{"compound": "Ti2AlN", "space_group": "P63/mmc", "system": "C trapped at a vacancy of N, C next to 6 Ti", "method": "r2SCAN", "nearest C–Ti separation [angstrom]": 2.09, "distance from C to the nearest ideal N lattice site (vacant) [angstrom]": 0.00}